MFM capacitor at 0 V (ferroelectric: Pca21 Hf$_{0.5}$Zr$_{0.5}$O$_2$ (111), both electrodes: Ir (111)), 6 cation planes thick, ordered alloy, fcc Ir strained to fit the film, abrupt single-domain model, polarization counted from cubic fluorite, polarized from bottom to top, with one O vacancy just under cation plane 6 from the bottom (by its place in the cubic fluorite), on a site that is threefold in the bulk, one per 45 Å², neutral cell, planes counted from the interface that the polarization points away from; r²SCAN+rVV10 (remark: not checked against measurements; the vacancy moved to another sort of site, and these values are for that one); electronic density of states D(E$_F$) in cation layer 1 0.051 per eV per cation; electronic density of states D(E$_F$) in cation layer 2 0.0031 per eV per cation; electronic density of states D(E$_F$) in cation layer 3 0.00018 per eV per cation; electronic density of states D(E$_F$) in cation layer 4 0.00022 per eV per cation; electronic density of states D(E$_F$) in cation layer 5 0.0046 per eV per cation; electronic density of states D(E$_F$) in cation layer 6 0.091 per eV per cation